First-principles data

When Ti<sub>4</sub>K<sub>2</sub>O<sub>9</sub> (space group C2/m) (pressurized to 12 GPa) is calculated with PBEsol (remark: doubtful), the electron band mass is 2.36 m0.
We ran PBEsol on TaAgO<sub>3</sub> (space group C2/m) and found that its electron band mass is 0.50 m0.
We ran r²SCAN on SrCu6F8 (space group R-3) and found that its electron band mass is 1.09 m0.
When C<sub>18</sub>H<sub>14</sub>O<sub>2</sub>Se<sub>2</sub> (space group P-1) is calculated with r2SCAN+D3(BJ) (remark: doubtful), the electron band mass is 1.18 m0.
We ran r²SCAN on SrKGeO<sub>3</sub>F (space group P-6m2) and found that its electron band mass is 0.55 m0.
We ran r²SCAN on NaKFrSb (space group P-3m1) and found that its electron band mass is 0.14 m0.
We ran PBEsol on TiSrN<sub>2</sub>O<sub>8</sub> (space group C2/c) (remark: doubtful) and found that its electron band mass is 3.25 m0.
When NaCaIrH6 (space group P4/nmm) (-0.8% biaxial strain in the (001) plane) is calculated with MS-B86bl, the electron band mass is 0.57 m0.
When In<sub>2</sub>Ge<sub>2</sub>O<sub>7</sub> (space group C2/m) (pressurized to 9 GPa) is calculated with HSE06, the electron band mass is 0.30 m0.
When InSeI (space group P3m1) (lattice fixed to that of InSeBr) is calculated with WC, the electron band mass is 0.34 m0.
When chalcopyrite ZnSiAs<sub>2</sub> (space group I-42d) (under uniaxial strain of +3.6% in the [001] direction) is calculated with HSE06, the electron band mass is 0.31 m0.
We ran WC on a sheet of WMoS3Se (-1% uniaxial strain in its plane, at right angles to a shortest lattice vector) and found that its electron band mass is 0.42 m0.
When BaSbO<sub>3</sub> (space group C2/m) (under uniaxial strain of +2.25% in the [001] direction) is calculated with HSE06, the electron band mass is 0.27 m0.
When Cd<sub>6</sub>S<sub>5</sub>Te (space group R3) (+1% [1-100] uniaxial strain, lateral dimensions fixed) is calculated with r²SCAN, the electron band mass is 0.14 m0.
We ran LDA on B2SbAs (space group P-4m2) and found that its electron band mass is 0.32 m0.
When chalcopyrite MgGeAs<sub>2</sub> (pressurized to 2 GPa) is calculated with AK13, the electron band mass is 0.24 m0.
When Fr4K2ICl5 (space group P-3m1) (at 2 GPa) is calculated with HSE06, the electron band mass is 0.40 m0.
When C<sub>16</sub>F<sub>8</sub>I<sub>2</sub> (space group P2<sub>1</sub>/c) (pressurized to 6 GPa) is calculated with PBEsol+D3, the electron band mass is 2.18 m0.
When BaSrAl4O8 (space group P-31m) is calculated with SG4, the electron band mass is 0.39 m0.
When ordered Si<sub>0.5</sub>Ge<sub>0.5</sub>S<sub>2</sub> (space group I-4) (biaxial ε<sub>∥</sub> = -1%, (100) plane) is calculated with HSE06, the electron band mass is 1.00 m0.
When C4H12Sn (space group Pnma) is calculated with HISS, the electron band mass is 0.54 m0.
We ran r2SCAN+D3(BJ)-ATM on N-Nb<sub>2</sub>O<sub>5</sub> (space group C2/m) (biaxial ε<sub>∥</sub> = -1.2%, (001) plane) and found that its electron band mass is 0.72 m0. Measurements on Nb2O5 (α) find an electron mass of 4 m_e (oxygen-deficient, n-type, Seebeck effect).
When orthorhombic SnS (space group Pnma) (biaxial ε<sub>∥</sub> = +0.8%, (001) plane) is calculated with LAK, the electron band mass is 0.29 m0. In experiments on unstrained SnS (orthorhombic, Pnma), the electron mass is 0.45 m_e (density-of-states).
We ran r2SCAN+D3(BJ) on demicheleite-(I) (BiSI) and found that its electron band mass is 0.36 m0.